Simulation summary

Crystal	Symmetry	Method	E_hull [meV per atom]	E_coh [eV/atom]	Theoretical density [g/cc]	Formation energy per atom including spin-orbit coupling [eV/atom]
Cs2PdAuO4	Amm2	r2SCAN meta-GGA	27	3.45	5.38	-0.933